First-principles data

compound, space group, functional, atomic volume [Å³/atom]
RaOs₂O₆, P2₁2₁2₁, r2SCAN meta-GGA, 13.8
PdVSe₂, C2/m, r2SCAN meta-GGA, 18.1
AlHTe, Pnnm, r²SCAN+rVV10, 22.8
ZnGa₂GeN₄, Pmn2₁, r2SCAN meta-GGA, 11.4